First-principles data

| Compound | System | Functional | Remark | E_vac − E_CBM [eV] |
|---|---|---|---|---|
| GaS | 2D slab | PBE+SOC | - | 3.71 |
| ordered MoSe1.75S0.25 | 2D slab, in-plane strain: +1%, biaxial | PW91 | doubtful | 3.91 |
| CdS | 2D slab | r2SCAN | - | 4.23 |
| MoS2 | 2D slab, in-plane strain: +0.8%, biaxial | HSE06 | - | 4.21 |
| InSbSeTe2 | 2D slab, at the lattice parameters of BiSbSeTe2 | LAK | doubtful | 4.81 |
| MnBr2 | sheet, +1.5% biaxial strain in its plane | r2SCAN | - | 3.86 |
| HfO2 | 2D slab | PBEsol | - | 3.38 |
| GaSbBr6 | sheet, +1.5% biaxial strain in its plane | HSE06@PBE | - | 4.27 |